Calculations on cubic BiPdAuIn (F-43m) (fixed InAuPdSn cell) with DFT (LDA) yield a density of electronic states g(E) within roughly 0.2 eV on either side of the Fermi level of 0.735 states/eV per atom and a mean magnitude of the group velocity on the Fermi surface of 5.500 10⁵ m/s.

Calculations on rock-salt NbC (-2.4% equibiaxial strain in (001)) with MEAM (force field) yield a strain-induced change in total energy of 27.31 meV per atom and a direction-averaged in-plane stress σip (positive for tension) of -16.16 GPa.

Calculations on orthorhombic MoWO6 (Cmm2) (relaxed from Cmm2 form 1) with DFT-PBEsol (remark: doubtful) yield a static dielectric constant κ of 22.9.

Calculations on trigonal AuKSeO6 (P312) (P = 12 GPa) with HSE06@PBE yield a computed lowest direct band-gap energy E_dir of 3.209 eV.

Calculations on Ga5AlAs6 (P3m1) with AM05 yield an atomic volume of 23.2 A^3/atom.

With PBEsol+SOC, we obtain for tetragonal Os2LuSi2 (I4/mmm) (+3% equibiaxial strain in (100)) a density of electronic states g(E) within roughly 0.2 eV on either side of the Fermi level of 0.602 states/eV per atom.

Calculations on TaMoCSi (R3m) (+0.8% biaxial strain in the (0001) plane) with DFT-r2SCAN yield an out-of-plane strain ε⊥ for the (0001) orientation of -1.012 %.

With PBEsol+D3(BJ), we obtain for MgZn2S3 (Cc) (remark: doubtful: it includes the strain energy of another functional's geometry) a relative energy E_rel (reference: Imm2 ordering) of -0.414 meV per atom.